thermal ALD of NiSi on Ni/Si-terminated NiSi(010) (axes b < a < c) from NiCp(NO), then SiCl4, then H2, doses: 10 Pa for 2 s then 100 Pa for 10 s then 100 Pa for 10 s, with 5 s purges
functional: a mean-field microkinetic model on r2SCAN+rVV10//rev-vdW-DF2 (worse than guessing on published processes)
remark: this model missed its lab check; growth from the precursor alone may be false; the model has no sink for the precursor's carbon, so any that stays limits growth; saturation is unsure, as dense layers rebuild the surface; no growth of NiSi, with solid Si3N4 favoured; that may be false, as this functional puts deposition too far uphill
net Ni GPC at 100 °C: 0.00 atoms/nm²
net Si GPC at 100 °C: 0.00 atoms/nm²

H₂O₂-mediated cleavage of the Ti–N bond in aqueous solution (O–O bond preserved, oxidised titanium nitride surface modelled as a TiF₃-NHTi(OH)₃ cluster), 3 additional explicit H₂O, etchant at 1 mol L⁻¹, path starting with binding of the new group at the metal center
functional: ωB97M-V/SMD//B3LYP-D4
remark: this method missed its lab check; includes the metal's uptake of water; the metal may hold too few waters; forms with a further bridge, which can be much lower, were left out
Gibbs free energy of association of the separated reactants into the reactant complex at 25 °C: -82.2 kJ mol⁻¹
relative Gibbs energy of TS1 (Ti-O formation, 25 °C, separated reactants taken as zero): -51.0 kJ mol⁻¹
ΔG of the first intermediate (bond unbroken, new non-aqua ligand on the metal) vs. separated reactants at 25 °C: -73.9 kJ mol⁻¹
ΔG(separated reactants → TS2) at 25 °C (H transfer): -70.1 kJ mol⁻¹
free energy of intermediate 2, with the bond unbroken and a new non-aqua ligand on the metal centre, relative to the isolated reactants at 25 °C: -83.2 kJ mol⁻¹
ΔG(separated reactants → H-transfer TS3) at 25 °C: -79.3 kJ mol⁻¹

bare monoclinic ZrO2(-111), ordered monolayer of the phosphonic acid C12H24F3O3P (R-PO(OH)2 → RPO3H* + H*, R = 12,12,12-trifluorododecyl, H* on a surface anion), 4.51 molecules per nm², 2 per cell
functional: rev-vdW-DF2
remark: this kind of calculation missed its lab check; a proton has passed between the heads, so the equation gives their average form
monolayer height, measured from the uncoated surface's highest atom to the molecules' highest atom with H omitted: 16.1 angstrom

amorphous InGaZnO_x (In/Ga/Zn molar ratio 1/3/6), O atom (bonded to 4 Zn; 3.71 Å from the defect) at an O vacancy (charge +2; the missing O was bonded to 2 Ga and 1 Zn; nearest metals Ga at 1.6 Å, Ga at 2.0 Å, Zn at 2.4 Å, Ga at 3.3 Å and Zn at 3.3 Å)
functional: r²SCAN
remark: such values missed their lab check; a learned potential made the glass; includes a lasting rearrangement of the glass
¹⁷O C_Q: 2.01 MHz
asymmetry η_Q of the quadrupole coupling tensor: 0.15

splitting of chemisorbed CH₂CHC into adsorbed CHCHC and a hydrogen adatom on Si-terminated Mo₅Si₃(110)
functional: harmonic transition-state theory on rev-vdW-DF2
remark: this method missed its lab check on barriers
log10 k_f(200 °C) in s⁻¹: 0.1
log10 k_f(300 °C) in s⁻¹: 2.4
log10 k_f(400 °C) in s⁻¹: 4.0
300 °C reverse rate constant per site at unit coverages, log10(k/s⁻¹): 3.4

Ta diffusion along the coincidence interface of Ru(0001) with Ta-terminated WC-type TaN(0001), matched at 16:13 surface cells, rotated by 13.9°, TaN strained by 2.2% and 2.2%
functional: r²SCAN
remark: this method missed its lab check; an idealized interface; metastable, as the host can rebuild around the defect
energy change on segregation from the lowest-energy site in bulk Ru (negative if energetically favourable): -0.21 eV

SiH3N(CH3)2 adsorbed on Si-terminated IrSi(011) (axes b < a < c) precovered with 3.8 N(CH3)2 per nm², supercell area of 1.57 nm²
functional: rev-vdW-DF2
remark: this method missed its lab check on clean surfaces; the layer rearranges into a higher form than its reference, and a lower one may exist; it may split as it lands; a pose with a barely broken bond is lower; an adsorbed state may be short-lived
change in adsorption energy relative to the clean surface (positive = weaker binding): 1.00 eV

gas-phase formation of Ni(CH₃CH₂O)Cl and HCl from NiCl₂ and CH₃CH₂OH by protonolysis
functional: ωB97X-D3(BJ)
new Ni–O bond length in the first product: 1.70 angstrom
MBO(Ni–O) for the new bond in the first product: 1.09
partial atomic charge (Hirshfeld) on Ni in product 1: 0.40 e
r_H–Cl (new bond in product 2): 1.28 angstrom
Mayer bond order of the new H-Cl bond in the second product: 0.99

gas-phase reaction YCp2(SiH3) → YCp2 + SiH3
functional: a collision-limit estimate on ωB97M-V//PBE0-D3(BJ)
remark: not checked against measurements
log10 of the upper limit to the high-pressure-limit rate constant (s⁻¹) at 200 °C: -13.6

Ge-Si hydrolysis step in acidic wet etching of SiGe (modeled by the Ge(SiH₃)₃-SiH₃ cluster) with aqueous H₃O⁺, dissociative reaction path, 1 M etchant, 3 added explicit waters
functional: ωB97M-V/SMD//B3LYP-D4
remark: this method missed its lab check
Gibbs free energy of association of the separated reactants into the reactant complex at 25 °C: 34.4 kJ mol⁻¹
Gibbs energy of the first transition state relative to the separated reactants (Ge-Si breaks and 2 H transfers, 25 °C): 211.8 kJ/mol
ΔG(separated reactants → intermediate) for bond cleavage without replacement at 25 °C: 156.1 kJ mol⁻¹
free energy of the second transition state (formation of the Ge–O bond) relative to the isolated reactants at 25 °C: 177.9 kJ mol⁻¹
G(product complex) − G(separated reactants) at 25 °C: 56.0 kJ mol⁻¹

H/4H-SiC(0001) (1 ML, Si on-top sites), band of the antisymmetric Hf-N stretch of N bonded to two C and Hf (mixed with the rock of CH3 bonded to N; symmetric N-C stretch of CH3 bonded to N; 2 modes per cell) at the reacting site after the step Si-H* + Hf(NMe2)4 → Si-Hf(NMe2)3* + HNMe2, 1.0 nm² surface cell
functional: GGA-PBEsol
remark: the product may have lower forms
intensity-weighted average harmonic wavenumber: 530 cm-1

amorphous HfO2 with 6.7 F per nm², F atom (bonded to Hf of the surface; one of 2 alike) of reacted NF3 (split into NO (with O from the slab, with no bond to the surface) and 3 × F (on Hf)), coverage 0.84 per nm²
functional: r2SCAN+rVV10
remark: one small patch, and a learned potential made the glass; the surface is metastable, as it has a lower form; other products may be lower
F(adsorbate)-Hf(surface) bond distance: 2.03 angstrom
height relative to the topmost heavy atom of the surface before adsorption: -1.4 angstrom

wurtzite GaN (space group P63mc), As on N's site next to a vacancy of N, net spin 1 μB at charge +2 and 0 μB at charge +1
functional: HISS
remark: one charge is never the lowest (negative U); from an extrapolated curve; such barriers missed their lab check, and real ones can be far lower
classical barrier to hole trapping by the defect in charge state +1, from configuration-coordinate curves: 0.01 eV

the third intermediate in the aqueous cleavage of the Si-O bond of SiF3-OSiH3 (a cluster model of SiO2) by OH⁻, 6 further explicit waters, etchant at 1 mol/L, associative path; at this point: adduct
functional: B3LYP-D4/C-PCM
Si–O distance to the leaving group: 1.807 angstrom

W (space group Im-3m), randomly placed Ni atoms on W sites, 3.0 per 100 lattice sites
functional: GGA-PBEsol
electronic density of states at the Fermi energy, N(E_F): 0.51 states/(eV atom)

surface reaction CH₃CH₂I_ads → C₂H₅_ads + I_ads on single-crystal Cu(111)
functional: rev-vdW-DF2
remark: not checked against measurements
ΔE_r (each adsorbed species calculated separately): -0.65 eV

the reaction cyclo[CCHCHCHCH]* → cyclo[CCCHCHCH]* + H* on Al-terminated D023-ZrAl3(110)
functional: optB88-vdW//rev-vdW-DF2
remark: not checked against measurements
ΔE_r (each adsorbed species calculated separately): 0.04 eV

a-Al₂O₃ functionalized with OH at 7.2 groups/nm², N atom (in C12H33N4Zr; bonded to 2 C and Zr; one of 3 alike) of reacted Zr(NEtMe)4 (turned into C12H33N4Zr (with H from the slab, on O)), adsorbed at an areal density of 0.45/nm²
functional: r2SCAN+rVV10
remark: one small patch, and a learned potential made the glass; the surface is metastable, as it has a lower form; other products may be lower
r(N-C): 1.46 angstrom
r(N-Zr): 2.06 angstrom
height relative to the topmost heavy atom of the surface before adsorption: 2.1 angstrom

clean GaAs(110) surface, reaction Si2H6(g) → SiH3* + SiH3* (dissociative adsorption; SiH3 goes to the Ga atom and SiH3 to the As atom) at two bonded surface atoms (bare Ga and bare As), 1.35 nm² supercell
functional: r2SCAN+rVV10
interatomic distance of the newly created Si-Ga bond in the reaction product: 2.40 angstrom
interatomic distance of the newly created Si-As bond in the reaction product: 2.34 angstrom

wurtzite AlN (space group P63mc), C on N's site next to Zn on Al's site, charge -1, spin 1/2, about C3v symmetry
functional: PBEsol on HSE06 geometries
total spin population on the Al atoms: 0.07 electrons
total spin population on the C atoms: 0.52 electrons
total spin population on the N atoms: 0.30 electrons
total spin population on the Zn atoms: 0.11 electrons

Si₃Ge (P-4m2) doped with 3.8×10²⁰ cm⁻³ phosphorus (1.04% of the Si sites), ordered alloy, neutral dopants repeated periodically, site with 4 Si neighbors, r2SCAN lattice constants of the undoped host, site symmetry -42m, SOC neglected
functional: HSE06 on r2SCAN geometries
remark: this method missed its lab check; another form is close in energy, and other methods may prefer it
calculated E_g(charged) − E_g(neutral) for the undoped host with as many extra electrons in jellium: -0.017 eV

bare Ta(110) surface, ordered monolayer of the carboxylic acid C12H24O2 (R-COOH → RCOO* + ½ H2, R = undecyl), surface density 4.35 molecules per nm², 1 in each cell
functional: rev-vdW-DF2
remark: this kind of calculation missed its lab check; such changes were mostly too negative; a carboxylate has bent over, and binds through its carbon too
Φ_coated − Φ_uncoated: -1.53 eV

β-Ga₂O₃ (space group No. 12), rhodium substitutional on gallium (Rh(Ga)), charge +2, spin 1, on the Ga site with 6 O at a mean 2.00 Å, about Cs symmetry, nucleus: Ga with 4 O at 1.81 to 1.91 Å, 3.38 Å from the atom with the most spin, mean of 2 alike
functional: r2SCAN on HSE06 geometries
nuclear quadrupole coupling constant (NQCC) of gallium-69: 29.7 MHz
Voronoi atomic spin population ρ: 0.001 electrons

B at a subsurface interstitial site of the Si-terminated hexagonal-phase MoSi₂(10-11) surface, 1.4 B atoms/nm², lowest-energy site within 2.15 Å below the surface
functional: BEEF-vdW on rescaled rev-vdW-DF2 geometries
remark: the same calculation in rev-vdW-DF2 missed its lab check on pure metals
E_abs(B) vs. BH₃(g) − 3/2 H₂(g) (exothermic if < 0): -0.30 eV
E − E(B on surface): 0.45 eV

θ-TaN, nitrogen-vacancy-assisted migration of nitrogen-site arsenic, path: the lowest for long-range travel within one plane
functional: r²SCAN
remark: a rival form or path lies close; a doubtful electronic state; not checked against measurements
ΔP_min, lowest principal value of the transition-state elastic dipole tensor less the orientational average of the ground-state one (P > 0 for expansion): 0.0 eV
second-largest eigenvalue of the migration dipole tensor P_sad − ⟨P_gs⟩, ground state averaged over its orientations, positive sign for dilation: 2.1 eV
ΔP_max, largest principal elastic dipole of the transition state after subtracting the orientation-averaged ground-state dipole (positive for dilatation of the crystal): 10.8 eV

alpha-quartz SiO₂, gallium substitutional on silicon paired with a germanium substitutional on silicon (Ga(Si)–Ge(Si)), charge +1, spin 1, about C1 symmetry, nucleus: Ga with 4 O at 1.73 to 1.95 Å, part of the defect, 1.95 Å from the atom with the most spin
functional: PBEsol on HSE06 geometries
remark: not a gapped ground state in this method
nuclear quadrupole coupling constant (NQCC) of gallium-69: -46.4 MHz
Voronoi atomic spin population ρ: -0.010 electrons

polar orthorhombic (Pca21) HfO2 with Sc on 3.12% of the cation sites and P on 3.12% of the cation sites, stress-free, one quasi-random Hf30ScPO64 cell, uniform polarization reversal with oxygen crossing the cation planes, through Pbcm
functional: r²SCAN
remark: not checked against measurements
polarisation switching barrier: 181.7 meV per formula unit
ΔE between final and initial polarization states, E_final − E_initial, with dopants kept on their original sites: 0.6 meV per formula unit
spontaneous polarization P_s (half the switched charge along c): 75.7 μC/cm²

clean InAs(110), reaction TiCl4 → TiCl3* + Cl* (dissociative adsorption), 1.57 nm² supercell
functional: r2SCAN+rVV10
zero-point vibrational energy (ZPVE) correction to the barrier height, measured from the adsorbed state: 0.00 eV
zero-point vibrational contribution to the energy of the activated complex, relative to the separated reactants: 0.00 eV
ZPE correction to the adsorption energy of the unreacted adsorbed state: 0.01 eV
difference in zero-point energy between the product and the separated reactants (product minus reactants): 0.00 eV

reaction Ir(MeCp)(chd)(g) + 6 NH3(g) → Ir(s) + C6H6(g) + 6 HCN(g) + 21/2 H2(g), chd: 1,3-cyclohexadiene
functional: ωB97M(2) with measured sublimation enthalpies
remark: the same calculation in ωB97M-V missed its lab check
ΔH(298 K) of reaction: 10.74 eV

SiO₂/strained-Si₀.₇₅Ge₀.₂₅(001) (in-plane lattice constant of Si), Ge vacancy (charge 0; 6.3 Å into the Si0.75Ge0.25 from the interface; nearest its centre are Si at 2.0 Å, Si at 2.0 Å and Ge at 2.0 Å) in a stack
functional: PBEsol on HSE06 geometries
remark: atoms' shifts narrowly missed their lab check; one small model of the interface; the alloy is an ordered stand-in
defect-induced Si 2p BE shift without final-state effects (one atom 3.6 Å from the defect center, higher signed value of the 2 site types there): 0.26 eV
change in Si 2p binding energy on introducing the defect (initial-state model, single atom, lower in value of 2 kinds of site 3.7 Å from the defect centre): -0.17 eV
defect-induced Si 2p BE shift without final-state effects (one atom 3.7 Å from the defect center, higher signed value of the 2 site types there): 0.19 eV
defect-induced Si 2p XPS binding energy shift in the initial-state approximation, averaged over 2 atoms located 3.8 Å from the center of the defect: -0.03 eV
initial-state Si 2p core-electron binding energy shift (ΔCEBE) induced by the defect on one atom lying 3.9 Å from its centre, the 3rd of 3 classes at that radius from highest to lowest value: -0.19 eV
ground-state (initial-state) Si 2p binding-energy shift due to the defect, averaged over 3 atoms 3.9 Å from the defect's centre, 2nd highest in value of the 3 sorts at that distance: -0.09 eV

polar orthorhombic (Pca21) ZrO2 with Ca on 6.25% of the cation sites and Mo on 6.25% of the cation sites, stress-free, one quasi-random Zr28Ca2Mo2O64 cell, uniform polarization reversal through the tetragonal structure
functional: r²SCAN
remark: not checked against measurements
ΔE between final and initial polarization states, E_final − E_initial, with dopants kept on their original sites: -8.1 meV per formula unit
spontaneous polarization P_s (half the switched charge along c): 48.7 μC/cm²

V_O near the a-Y₂O₃/a-SiO₂ interface, 4.3 Å from interface 1 in a-Y₂O₃, coordinated by 3 Y
functional: HSE06
remark: one site in one model
net spin polarization N↑ − N↓ in charge state +2: 0.00 μ_B
d(Y–Y), shortest across the vacancy in the +2 charge state: 3.70 angstrom